Calculations on H_i in α-Al2O3 in No. 167 (N↑ − N↓ equivalent to 0 μB at q = +1 and 1 μB at q = 0) with HISS + one-dimensional multiphonon theory with HSE06 coupling (remark: one charge is never the lowest (negative U); one vibration describes it poorly; from an extrapolated curve; other routes probably dominate; such values missed their lab check badly, and real capture can be far faster) yield a direct multiphonon capture cross-section at 300 K (electron capture at charge +1) of 4.6e-17 cm².

Calculations on Fe_i in 4H-SiC (overall spin moment 0 μB when the defect charge is +2, 1 μB when it is +1, metastable arrangement when it is +1) with DD-r2SCAN + one-dimensional multiphonon theory with HSE06 coupling (remark: a lower electronic state was found; from an extrapolated curve; other routes probably dominate; such values missed their lab check badly, and real capture can be far faster) yield a direct multiphonon capture cross-section at 300 K (electron capture at charge +2) of 1.2e-23 cm².

Calculations on Tc on Ga's site in zinc-blende GaP (net spin 0 μB at charge 0 and 1 μB at charge -1) with r2SCAN + one-dimensional multiphonon theory with HSE06 coupling (remark: from an extrapolated curve; other routes probably dominate; such values missed their lab check badly, and real capture can be far faster) yield a direct multiphonon capture cross-section at 300 K (electron capture at charge 0) of 7.5e-16 cm².

Calculations on Mn_Ge in diamond-cubic Ge in No. 227 (N↑ − N↓ equivalent to 4 μB at q = -1 and 5 μB at q = -2) with r2SCAN + one-dimensional multiphonon theory with HSE06 coupling (remark: the carrier changes its orbital on the way; from an extrapolated curve; other routes probably dominate; such values missed their lab check badly, and real capture can be far faster) yield a direct multiphonon capture cross-section at 300 K (hole capture at charge -2) of 7.7e-23 cm².

Calculations on La on Hf's site next to interstitial H in monoclinic HfO2 in P21/c (net spin 1 μB at charge -1 and 0 μB at charge -2, in a metastable form at charge -1) with r2SCAN + one-dimensional multiphonon theory with HSE06 coupling (remark: one charge is never the lowest (negative U); depends on where the coupling is taken; such values missed their lab check badly, and real capture can be far faster) yield a direct multiphonon capture cross-section at 300 K (electron capture at charge -1) of 6.4e-18 cm².

With HSE06 + one-dimensional multiphonon theory, we obtain for Li_Zr in monoclinic ZrO2 in No. 14 (N↑ − N↓ equivalent to 1 μB at q = 0 and 0 μB at q = -1) (remark: such values missed their lab check badly, and real capture can be far faster) a direct multiphonon capture cross-section at 300 K (electron capture at charge 0) of 4.7e-23 cm², a direct multiphonon capture cross-section at 150 K (electron capture at charge 0) of 2.6e-24 cm², a direct multiphonon capture cross-section at 450 K (electron capture at charge 0) of 8.9e-22 cm², a direct multiphonon capture coefficient at 300 K (electron capture at charge 0) of 3.1e-16 cm³/s and an activation energy of the capture cross-section near 300 K (electron capture at charge 0) of 0.16 eV.

Calculations on Ir_i in diamond cubic Si in No. 227 (N↑ − N↓ equivalent to 0 μB at q = +1 and 1 μB at q = 0) with r2SCAN + one-dimensional multiphonon theory with HSE06 coupling (remark: the spin is unsure; such values missed their lab check badly, and real capture can be far faster) yield a direct multiphonon capture cross-section at 300 K (hole capture at charge 0) of 4.9e-14 cm².

Calculations on vanadium replacing In in bixbyite In2O3 (indium site having 6 oxygen neighbours, mean distance 2.19 Å, excess of spin-up over spin-down worth 1 μB at charge +1 and 2 μB at charge 0) with r2SCAN + one-dimensional multiphonon theory with HSE06 coupling (remark: one charge would lose its carrier to a band; the host also self-traps holes; from an extrapolated curve; other routes probably dominate; such values missed their lab check badly, and real capture can be far faster) yield a direct multiphonon capture cross-section at 300 K (hole capture at charge 0) of 1.5e-20 cm².

Calculations on S_O in InGaZnO4 in No. 10 (ordered-cation cell, O site, neighbours 2 Ga + 2 Zn, d_avg = 1.99 Å, M = 1 μB (q = +3), M = 0 μB (q = +2), metastable at q = +3) with HISS + one-dimensional multiphonon theory with HSE06 coupling (remark: one charge is never the lowest (negative U); an unsure charge correction; the repulsion is overstated; such values missed their lab check badly, and real capture can be far faster) yield a direct multiphonon capture cross-section at 300 K (hole capture at charge +2) of 2.8e-22 cm².

Calculations on Fe_Ga in beta-Ga2O3 in No. 12 (gallium site having 6 oxygen neighbours, mean distance 2.00 Å, excess of spin-up over spin-down worth 4 μB at charge +1 and 5 μB at charge 0) with HISS + one-dimensional multiphonon theory with HSE06 coupling (remark: the spin is unsure; the host also self-traps holes; such values missed their lab check badly, and real capture can be far faster) yield a direct multiphonon capture cross-section at 300 K (hole capture at charge 0) of 2e-15 cm².

Calculations on Ge on Si's site next to a vacancy of N in β-Si3N4 in P63/m (on the N site with 3 Si neighbours at a mean 1.74 Å, net spin 0 μB at charge -1 and 1 μB at charge -2, in a metastable form at charge -1) with r2SCAN + one-dimensional multiphonon theory with HSE06 coupling (remark: from an extrapolated curve; such values missed their lab check badly, and real capture can be far faster) yield a direct multiphonon capture cross-section at 300 K (electron capture at charge -1) of 1.4e-18 cm².

With r2SCAN + one-dimensional multiphonon theory with HSE06 coupling, we obtain for Os_Ga in alpha-GaN (N↑ − N↓ equivalent to 1 μB at q = +2 and 0 μB at q = +1) (remark: other routes probably dominate; such values missed their lab check badly, and real capture can be far faster) a direct multiphonon capture cross-section at 300 K (electron capture at charge +2) of 1.5e-23 cm².

Calculations on Sb_Si in low quartz (SiO2) (overall spin moment 1 μB when the defect charge is 0, 0 μB when it is -1, metastable arrangement when it is 0) with r2SCAN + one-dimensional multiphonon theory with HSE06 coupling (remark: such values missed their lab check badly, and real capture can be far faster) yield a direct multiphonon capture cross-section at 300 K (electron capture at charge 0) of 1.2e-19 cm².

With HISS + one-dimensional multiphonon theory with HSE06 coupling, we obtain for Ni on Al's site in wurtzite AlN in P63mc (net spin 3 μB at charge 0 and 2 μB at charge -1) (remark: other routes probably dominate; such values missed their lab check badly, and real capture can be far faster) a direct multiphonon capture cross-section at 300 K (hole capture at charge -1) of 1.9e-21 cm².

Calculations on Ni_C in C in No. 227 (N↑ − N↓ equivalent to 0 μB at q = +2 and 1 μB at q = +1) with HSE06 + one-dimensional multiphonon theory (remark: such values missed their lab check badly, and real capture can be far faster) yield a direct multiphonon capture cross-section at 300 K (hole capture at charge +1) of 4.4e-18 cm², a direct multiphonon capture cross-section at 150 K (hole capture at charge +1) of 6.2e-19 cm², a direct multiphonon capture cross-section at 450 K (hole capture at charge +1) of 9.7e-18 cm², a direct multiphonon capture coefficient at 300 K (hole capture at charge +1) of 6.5e-11 cm³/s and an activation energy of the capture cross-section near 300 K (hole capture at charge +1) of 0.06 eV.

Calculations on the (C_Si–V_Si) defect complex in zinc-blende Si0.5Ge0.5 (chemically ordered alloy, total spin moment of 1 μ_B in the -1 charge state and 0 μ_B in the -2 charge state) with r2SCAN + one-dimensional multiphonon theory with HSE06 coupling (remark: the spin is unsure; the same atoms are lower as another defect; from an extrapolated curve; such values missed their lab check badly, and real capture can be far faster) yield a direct multiphonon capture cross-section at 300 K (electron capture at charge -1) of 4.2e-17 cm².